Calculated properties

We ran PBEsol ΔSCF on r²SCAN+rVV10 geometries on an F atom (bonded to W; one of 2 alike) of intact adsorbed WF6 on clean monoclinic HfO$_2$(001) surface (adsorbed at an areal density of 0.95/nm²) (remark: its lab check passed, but had no case like this; the surface is metastable, as it has a lower form; at best metastable, as a reacted form is lower; a bond of the surface opens; less sure, as electrons probably drifted into a level that the hole pulls down) and found that its binding energy E$_b$ of the fluorine 1s level with respect to the vacuum level of the surface without adsorbates (calibrated to one measured line) is 691.94 eV. We ran PBEsol ΔSCF on r²SCAN+rVV10 geometries on a surface F atom (bonded to Al; level with the adsorbate-free surface's top heavy atom; one of 5 alike) beside intact adsorbed SiCl4 on AlN(0001), with three F for every four top Al atoms (coverage 1.00 per nm²) (remark: its lab check passed, but had no case like this; the slab has an unscreened polarization field; the slab's own field lowers the top's lines by roughly 0.55 eV against the substrate's; at best metastable, as a reacted form is lower; a bond of the surface opens) and found that its binding energy E$_b$ of the fluorine 1s level with respect to the vacuum level of the surface without adsorbates (calibrated to one measured line) is 690.00 eV. When a surface F atom (bonded to Ga, and to Hf of the adsorbate; level with the adsorbate-free surface's top heavy atom) beside reacted HfCl4 (turned into Cl4FHf (with F from the slab, on F and Ga)) on GaN(10-10), with one F on each top Ga and one H on each top N (coverage 1.01 per nm²) is calculated with r²SCAN ΔSCF on r²SCAN+rVV10 geometries (remark: its lab check passed, but had no case like this; other products may be lower), the binding energy E$_b$ of the fluorine 1s level with respect to the vacuum level of the surface without adsorbates (calibrated to one measured line) is 691.71 eV. When an F atom (bonded to Si of the surface; F-surface Si 1.59 Å) of reacted ClF3 (split into Cl (on Si) and 3 × F (on Si)) on Si0.5Ge0.5(100), with OH on each dimer's Si and H on its Ge, on alternate sides of the row (coverage 0.82 per nm²) is calculated with HSE06 ΔSCF on r²SCAN+rVV10 geometries (remark: one random arrangement of the alloy; other products may be lower), the binding energy E$_b$ of the fluorine 1s level with respect to the vacuum level of the surface without adsorbates (calibrated to one measured line) is 690.77 eV.